crystal & symmetry & system & method & remark & result & measured \\
\hline
Al2SeS & - & neutral S vacancy in a sheet, 36-atom cell & DFT-PBEsol & - & vertical distance between the top and bottom atoms 5.089 angstrom; mean outward NN displacement Δr around the defect -0.219 angstrom; maximum host-atom displacement 0.258 angstrom & - \\
α-Pd3Mg & #139 & neutral Pd_Mg, cell size N_atoms = 32 & DFT-PBE & - & mean outward NN displacement Δr around the defect -0.005 angstrom; maximum host-atom displacement 0.022 angstrom & - \\
Si2GeN4 & #1 & In_Ge (site 2 of 4), 1 out of 4 & DFT-PBE & doubtful: the moment doesn't fit the electron count, so bands are partly filled on this k-mesh & net spin magnetic moment per cell 0.557 μ_B; largest atomic spin magnetic moment 0.166 μ_B & - \\
ZrHgS3(11-20) surface & #167 & t_film = 13.2 Å & DFT-PBEsol & - & ionization energy 6.2 eV & - \\
Cu2NF & #115 & neutral V_Cu, cell size N_atoms = 32 & DFT-PBEsol & - & electronic DOS in a window of about ±0.4 eV centered on the Fermi energy 0.389 states/eV per atom & - \\
HfSeTe & P3m1 & sheet, 5 layers & DFT-PBE & - & Fermi-level density of states 0.221 states/eV per atom & - \\
modified-fluorite RuO2 & - & neutral V_O, 24-atom supercell, O-rich conditions & DFT-r2SCAN & doubtful: it includes the strain energy of another functional's geometry & defect formation energy 4.0 eV & - \\
Bi2FeAlO6 & R3 & Mg substituting for Al, 1 in 4 & DFT-PBEsol & - & substitutional energy 1.7 eV & - \\
ZnCd4S5 & #8 & - & PET-OMAD-S (machine-learned potential) & - & polycrystalline shear modulus in the Voigt-Reuss-Hill approximation 19.47 GPa; VRH Young's modulus 52.91 GPa; Poisson's ratio (Hill) 0.359; longitudinal wave velocity of the polycrystalline aggregate 4.305 km s⁻¹; transverse elastic wave velocity in the polycrystal 2.021 km s⁻¹; Debye temperature derived from elastic moduli 236.4 K & - \\
Ru3Re & #194 & - & optB88-vdW & - & electronic DOS in a window of about ±0.2 eV centered on the Fermi energy 0.671 states/eV per atom & - \\
6H-ZnS(10-10) surface & #186 & t_film = 10.9 Å & DFT-r2SCAN & - & ionization energy 5.3 eV & ZnS (phase not stated): ionisation energy = 7.5 eV (photothreshold) \\
Al12Mn(001) surface & #204 & t_film = 3.7 Å & DFT-PBEsol & - & net spin moment 0.2 μB/atom & - \\
LiTi2O4 & I41/amd & Ag substituting for Li, 1 in 4 & DFT-PBE & - & unit-cell parameter a 6.042 angstrom; c 8.566 angstrom; ⟨dNN⟩ (dopant site, 4-fold coordination) 2.172 angstrom; relative variation of the volume per atom 3.686 % & - \\
ZnCdTe2(11-20) surface & #156 & t_film = 6.6 Å & DFT-PBEsol & - & electron affinity 3.6 eV & - \\
Ti3O2(10-11) surface & #167 & t_film = 6.3 Å & DFT-r2SCAN & doubtful: it includes the strain energy of another functional's geometry & E_surf 1.9 J m⁻² & - \\
Ni2Fe3 & #139 & - & DFT-PBEsol & - & average volume per atom 11 Å³ per atom & - \\
RuTiO4(100) surface & #65 & t_film = 6.5 Å & DFT-PBE & - & mean distance to the closest neighbouring atom 1.889 angstrom; film thickness (nucleus to nucleus) 5.942 angstrom; minimum atomic pair distance r_min 1.825 angstrom & - \\
Gd8O8SeS3 & #164 & - & SevenNet-l3i5 (machine-learned potential) & - & polycrystalline shear modulus in the Voigt-Reuss-Hill approximation 51.23 GPa; VRH Young's modulus 132.4 GPa; elastic modulus C11 173.9 GPa; elastic modulus C12 81.06 GPa; elastic modulus C13 71.29 GPa; elastic modulus C33 164.7 GPa & - \\
HfGe2Si3N8 & #6 & - & DFT-PBEsol & - & average distance between Ge and its 4 nearest neighbours 1.843 angstrom; average distance between Hf and its 4 nearest neighbours 1.976 angstrom & - \\
Mg & #225 & - & revTPSS & doubtful: the k-mesh, or the interpolation on it, may be too coarse & electronic DOS in a window of about ±0.4 eV centered on the Fermi energy 0.458 states/eV per atom & - \\
Ni3Mg3As4 & #160 & Al_Mg, 1 out of 9 & PET-OMAD-S (machine-learned potential) & - & substitutional energy 0.6 eV & - \\
Pd2KO3 & #166 & neutral V_K, 24-atom supercell, referenced to the pure elements & DFT-PBE & doubtful: it includes the strain energy of another functional's geometry & defect formation energy 2.7 eV & - \\
VHfS4 & #10 & - & PBE+D3(BJ) & - & unit-cell parameter a 5.586 angstrom; b 3.406 angstrom; c 5.918 angstrom; D_calc 5.274 g/cm^3; mean distance to the closest neighbouring atom 2.411 angstrom; lattice angle β of the conventional cell 90.12 ° & - \\
HgRu2Si(110) surface & #123 & t_film = 4.1 Å & PET-OMat-S (machine-learned potential) & - & E_surf 1.5 J m⁻² & - \\